Simulation summary

[DFT (PBEsol)] ordered BaSe0.25Te0.75 in No. 65: formation energy = -1.85 eV per atom
[MACE-MPA-0 (machine-learned potential)] Ta5TiWCo5 in No. 8 (remark: not the ground state; doubtful: it relaxed to a cell whose proportions differ from the given one's by over 8%): formation energy = -0.15 eV per atom
[DFT (PBEsol)] BiSb7O12 in P1: formation energy = -1.36 eV per atom
[revTPSS] Zr2Pt2GaSb in I-42d (remark: doubtful: it includes the strain energy of another functional's geometry): formation energy = -0.97 eV per atom
[r2SCAN+rVV10] MoSn4S10 in No. 12: formation energy = -0.59 eV per atom
[DFT-LDA] TiTeSe4O12 in No. 2 (remark: doubtful: it includes the strain energy of another functional's geometry): formation energy = -1.40 eV per atom
[DFT-LDA] Fe3Ni3Pt8In2 in Fmm2 (remark: doubtful: it includes the strain energy of another functional's geometry): formation energy = -0.20 eV per atom
[DFT (PBEsol)] Zn2CdIn3P3Se3 in Cm: formation energy = -0.40 eV per atom
[r2SCAN meta-GGA] Sr4IrPd in No. 15: formation energy = -0.29 eV per atom
[MACE-MPA-0 (machine-learned potential)] Ni3PtSi8 in No. 221: formation energy = -0.35 eV per atom
[SCAN+rVV10] LaIrGa3 in No. 107 (remark: doubtful: it includes the strain energy of another functional's geometry): formation energy = -0.79 eV per atom
[DFT-LDA] Cd3SbBr3 in No. 221: formation energy = -0.63 eV per atom
[r2SCAN+rVV10] ordered Ga2Se1.5Te1.5 in No. 8 (remark: doubtful: it includes the strain energy of another functional's geometry): formation energy = -0.51 eV per atom
[SCAN+rVV10] Na2CdCl4 in Cmmm: formation energy = -1.81 eV per atom
[r2SCAN+D3(BJ)] Hf6Te7Se5 in No. 6: formation energy = -1.21 eV per atom
[MS0] Ba2Pt2Al in No. 166 (remark: doubtful: it includes the strain energy of another functional's geometry): formation energy = -0.82 eV per atom